Calculated properties

formula	space group	theory	result
Na3Zn2AuO6	C2/m	r2SCAN with spin–orbit coupling	bandgap (r2SCAN, SOC included) 2.01 eV
ReTeS	F-43m	r2SCAN meta-GGA	⟨q_Bader⟩(Re) 0.75 e; ⟨q_Bader⟩(Te) -0.18 e; ⟨q_Bader⟩(S) -0.58 e
Pd8SiAs2	C2/m	r2SCAN meta-GGA	ρλ figure of merit along the worst transport axis 22.2 ×10⁻¹⁶ Ω m²
Tl3CeBi3Se8	R-3m	r2SCAN+rVV10	thallium 6s occupation number per atom 1.9; normalized first moment of the occupied Tl 6s projected density of states about the VBM -4.63 eV; thallium 6p occupation number per atom 1.0; cerium 5d occupation number per atom 2.1; cerium 4f occupation number per atom 1.0; normalized first moment of the occupied Ce 4f projected density of states about the VBM -1.16 eV
Na2NiCrF7	Imma	r2SCAN+U	magnetisation μ0M 0.086 T
Ti3Pt2Ga	P4/mmm	r2SCAN meta-GGA	elastic constant C11 336 GPa; elastic constant C12 58.0 GPa; elastic constant C13 115 GPa; elastic constant C33 277 GPa; elastic constant C44 111 GPa; elastic constant C66 52.0 GPa
BaSrZnIn	F-43m	r2SCAN meta-GGA	indium 5p occupation number per atom 3.3; In 5p-band center vs. EF (occupied states) -0.81 eV
LaZnSn	P-6m2	r2SCAN meta-GGA	La 5d projected DOS at the Fermi level (states/eV per La atom) 1.25; La 4f projected DOS at the Fermi level (states/eV per La atom) 0.064; Zn 3d projected DOS at the Fermi level (states/eV per Zn atom) 0.011; Sn 5s projected DOS at the Fermi level (states/eV per Sn atom) 0.006; Sn 5p projected DOS at the Fermi level (states/eV per Sn atom) 0.11